Q: What does r2SCAN give for Sc impurity at the Sigma 11 (113) symmetric tilt boundary about [11̄0] in fcc Rh (solute concentration at the boundary of 1 atom/0.84 nm²) (remark: this method missed its lab check)?
A: The energy change on moving the solute from a substitutional site in bulk Rh to the most stable segregation site is -0.24 eV.